Simulation summary

At the rev-vdW-DF2 level, HCl* + * → Cl* + H* on Co/Si-terminated CoSi2(110), with * a surface site shows a d(Cl–H) at the transition state for the bond being cleaved of 1.47 angstrom, an imaginary frequency of the transition state (magnitude, rigid slab) of 124 1/cm, a q_Bader(ads) at the TS of -0.22 e and a zero-point vibrational energy correction to the forward reaction barrier of -0.07 eV.